Computed values

1. orthorhombic W$_{2}$Nb [Cmcm, #63]: PBEsol+DMFT largest lasting moment of a d shell in the paramagnet 0.054 μB, largest instantaneous moment of a d shell 1.704 μB, mass enhancement of the quasiparticles 1.026
2. rhombohedral Ba$_{2}$CoGa [R3m, #160]: PBEsol+DMFT largest lasting moment of a d shell in the paramagnet 0.366 μB, largest instantaneous moment of a d shell 1.449 μB, mass enhancement of the quasiparticles 1.272
3. InFeB2O6 [R-3], -1% uniaxial strain along [11-20]: PBEsol+DMFT (remark: not the ground state) largest lasting moment of a d shell in the paramagnet 4.734 μB, largest instantaneous moment of a d shell 4.758 μB
4. orthorhombic niobium phosphide [Cmcm, #63]: PBEsol+DMFT largest lasting moment of a d shell in the paramagnet 0.089 μB, largest instantaneous moment of a d shell 1.715 μB, mass enhancement of the quasiparticles 1.082